Computed values

Compound  Symmetry  Case  Theory  Remark  Result  expt.
Bi$_2$SnIn$_9$  P4/mmm, no. 123  -  AM05  -  density of states within about 0.4 eV of the Fermi level 0.527 states/eV per atom  -
AgBaSi  Immm, no. 71  neutral Si on the Ag site, 24-atom cell  HSE06  -  density of states within about 0.4 eV of the Fermi level 0.475 states/eV per atom  -
IrTa$_3$  Pm$\bar{3}$n, no. 223  -  LDA  -  density of states within about 0.4 eV of the Fermi level 0.569 states/eV per atom  -
Sr2Pd3AgBi4  P-4m2  neutral Pd vacancy (5-fold site), 30-atom cell  HSE06  -  density of states within about 0.4 eV of the Fermi level 0.402 states/eV per atom  -
L12 FeNi$_3$  Pm$\bar{3}$m, no. 221  Ru-for-Ni substitution, 1 in 24  HSE06  -  density of states within about 0.4 eV of the Fermi level 0.189 states/eV per atom; spin polarisation near the Fermi level 6.24 %; net spin moment of the cell 46.88 μB; largest spin moment on one atom 3.499 μB  -
Co$_4$ScMgB$_4$  P4/mmm, no. 123  neutral Co on the B site (site 2 of 2), 40-atom cell  r2SCAN  -  density of states within about 0.4 eV of the Fermi level 0.477 states/eV per atom  -
Ir$_3$Ba$_2$O$_9$  I23, no. 197  Fe-for-Ir substitution, 1 in 6  r2SCAN  -  density of states within about 0.4 eV of the Fermi level 0.422 states/eV per atom; spin polarisation near the Fermi level 14.73 %; net spin moment of the cell 1.03 μB; largest spin moment on one atom 2.759 μB  -
B8 aluminum arsenide  -  Cu-for-Al substitution, 16.7% Cu  MS2  -  density of states within about 0.4 eV of the Fermi level 0.343 states/eV per atom  -
Nb$_3$Ti$_2$Ge$_3$  P6$_3$/mcm, no. 193  Hf-for-Ti substitution, 1 in 8  HSE06  -  density of states within about 0.4 eV of the Fermi level 0.665 states/eV per atom  -
Nb$_3$Se$_4$  P6$_3$/m, no. 176  Lu-for-Nb substitution, 1 in 12  HSEsol  -  density of states within about 0.4 eV of the Fermi level 0.192 states/eV per atom  -
hP12-tungsten diboride  -  Ga-for-B substitution (site 1 of 3), 3.12% Ga  r2SCAN  -  density of states within about 0.4 eV of the Fermi level 0.261 states/eV per atom  -
Sr2TiTaO6  Fm-3m  neutral N interstitial, 30-atom cell  LDA  -  density of states within about 0.4 eV of the Fermi level 0.303 states/eV per atom  -
MnAl  P4/mmm  -  OFR2  -  density of states within about 0.4 eV of the Fermi level 0.535 states/eV per atom; spin polarisation near the Fermi level -39.13 %; largest spin moment on one atom 2.452 μB  MnAl (τ, P4/mmm): ordered moment 1.94 μB (for Mn)
CaScSb  P4/nmm  neutral Sb vacancy, 24-atom cell  r2SCAN  -  density of states within about 0.4 eV of the Fermi level 0.813 states/eV per atom  -
Al$_6$Ga$_{12}$ON$_{14}$As$_3$  P31m, no. 157  -  HSEsol  -  density of states within about 0.4 eV of the Fermi level 0.116 states/eV per atom  -
ZnTi$_2$N MAX phase  -  -  LDA  -  density of states within about 0.4 eV of the Fermi level 0.566 states/eV per atom  -
VMnYSi$_2$  I$\bar{4}$m2, no. 119  -  rMS-RPBEl  doubtful  density of states within about 0.4 eV of the Fermi level 0.509 states/eV per atom; spin polarisation near the Fermi level -14.73 %; largest spin moment on one atom 2.871 μB  -
NbTa$_5$C$_3$  P3m1, no. 156  Mo-for-Ta substitution (site 4 of 5), 1 in 20  r2SCAN+SOC  -  density of states within about 0.4 eV of the Fermi level 0.267 states/eV per atom  -
rock-salt ScSe  Fm-3m  Re substituting for Sc, 1 in 16  rev-vdW-DF2  -  density of states within about 0.4 eV of the Fermi level 0.583 states/eV per atom  -
InAuSr  Pnma, no. 62  -  r2SCAN  -  density of states within about 0.4 eV of the Fermi level 0.463 states/eV per atom  -
CoRu$_4$Ta$_2$Ti$_3$  P4mm, no. 99  neutral Ti on the Ta site (site 1 of 2), 40-atom cell  OFR2  -  density of states within about 0.4 eV of the Fermi level 0.858 states/eV per atom  -
Tl$_3$Sr$_5$  Fmmm, no. 69  -  HSEsol  -  density of states within about 0.4 eV of the Fermi level 0.862 states/eV per atom  -
A15 Cr$_3$Ge  -  -  PBEsol  -  density of states within about 0.4 eV of the Fermi level 0.752 states/eV per atom  -
Nb$_2$HfC$_2$  C2/m, no. 12  -  r2SCAN+SOC  -  density of states within about 0.4 eV of the Fermi level 0.312 states/eV per atom  -
Zn$_2$NiRh  P4/mmm, no. 123  neutral Ni on the Zn site, 32-atom cell  r2SCAN  -  density of states within about 0.4 eV of the Fermi level 0.449 states/eV per atom; spin polarisation near the Fermi level -24.00 %; net spin moment of the cell 2.27 μB; largest spin moment on one atom 0.971 μB  -
Ta3MoN4  P2/m  As substituting for N (next to 1 Mo and 5 Ta), 1 in 16  r2SCAN+SOC  -  density of states within about 0.4 eV of the Fermi level 0.323 states/eV per atom  -
Sc2VAlO6  R3  -  PBEsol  -  density of states within about 0.4 eV of the Fermi level 0.376 states/eV per atom; spin polarisation near the Fermi level 99.99 %; largest spin moment on one atom 1.492 μB  -
CaCrNiAs2  I-4m2  Cu substituting for Cr, 1 in 5  r2SCAN+rVV10  doubtful  density of states within about 0.4 eV of the Fermi level 0.474 states/eV per atom; spin polarisation near the Fermi level 33.30 %; net spin moment of the cell 6.649 μB; largest spin moment on one atom 2.604 μB  -
PdMg$_3$Ca$_2$  R$\bar{3}$m, no. 166  -  r2SCAN+rVV10  -  density of states within about 0.4 eV of the Fermi level 0.580 states/eV per atom  -
ZnLaSi  I4$_1$md, no. 109  neutral Si vacancy, 30-atom cell  WC  -  density of states within about 0.4 eV of the Fermi level 0.664 states/eV per atom  -
Ru$_6$NbTa$_2$Ti$_3$  P$\bar{3}$m1, no. 164  -  OFR2  -  density of states within about 0.4 eV of the Fermi level 1.101 states/eV per atom  -
Ru$_2$YLaSi$_2$  P4mm, no. 99  Gd-for-Y substitution, 1 in 4  HSE06  -  density of states within about 0.4 eV of the Fermi level 0.497 states/eV per atom; spin polarisation near the Fermi level -0.76 %; net spin moment of the cell 7.531 μB; largest spin moment on one atom 7.151 μB  -